DFT results

Within r²SCAN, Rb2CuAsO4 (space group P21/m) is found to have a mean Rb Bader volume of 26.5 Å^3, a mean Cu Bader volume of 19.8 Å^3, a mean As Bader volume of 7.9 Å^3 and a mean O Bader volume of 17.6 Å^3.

CsNaHg₂I₆ (space group R3̄) was studied in r2SCAN+rVV10, where its ΔHf equals -0.79 eV per atom.

Cd₂PbAs₂ (space group P3̄m1) was studied in r2SCAN+rVV10, where its Bader partial charge averaged over Cd sites equals 0.52 e, its Bader partial charge averaged over Pb sites equals 0.77 e and its Bader partial charge averaged over As sites equals -0.90 e.

Within r²SCAN, MnAl₃ (space group I4/mmm) is found to have a logarithmic derivative of the magnetic moment with respect to volume of 2.36 and a bulk modulus of 80.4 GPa.